DFT results

compound	symmetry	method	remark	bulk modulus B [GPa]
TaNi₆Cd	P4/mmm, tetragonal	MACE-MPA-0 (machine-learned potential)	-	178
Ba2CuO2F2	I4/mmm	WC	-	91
RuCuP	F4̄3m, cubic	BLYP	-	149
RbPtO₆I	P312, trigonal	MACE-MPA-0 (machine-learned potential)	-	44
Au2TiF6	P-31m	PET-MAD-S 1.6+D3(BJ) (machine-learned potential)	doubtful: the cell is unstable against strain in DFT	85
SiGe3N4	Pm	PBEsol	-	88
BeMgGeTe4	I-4	PET-MAD-S 1.6 (machine-learned potential)	-	32
CaZn₃O₄	R3̄m, rhombohedral	rigid-ion Morse (force field)	-	163
Mg₃Mn₂FePt₆	Cmmm, orthorhombic	MACE-MPA-0 (machine-learned potential)	not the ground state	144
YZrB4	P6/mmm	PBEsol	-	208
NbCr₂Si	Ama2, orthorhombic	PBEsol	-	231
MgCd₄S₂Se₃	Imm2, orthorhombic	PET-OMat-S (machine-learned potential)	-	48
Cs₂PbCl₂Br₂	I4/mmm, tetragonal	SevenNet-0 (machine-learned potential)	-	14
Lu3Zr	Pm-3m	PBEsol	-	59
In₄Ga₂P₃Bi₃	Pmm2, orthorhombic	PET-MAD-S 1.6 (machine-learned potential)	-	50
ordered Hf₀.₅Zr₀.₅Ag	P4mm, tetragonal	PBEsol	-	127
Ru₄Ni₃PdP₄	P4̄3m, cubic	HSE06	-	248
Nb₄Au	I4/m, tetragonal	PET-OMAD-S (machine-learned potential)	-	166
BaNi₂Si₂N	I4/mmm, tetragonal	HSE06	-	123
Co₅Pt	Cmmm, orthorhombic	PBEsol	-	244
SrCu2P4	I4/mmm	PET-MAD-S 1.6 (machine-learned potential)	-	82
Zr₄ZnSnC₂	P6̄m2, hexagonal	MACE-MPA-0 (machine-learned potential)	-	119
PbHg2S3	Cc	PBEsol	-	30
Sc3Ni2Pt	P-3m1	PET-OMAD-S (machine-learned potential)	-	120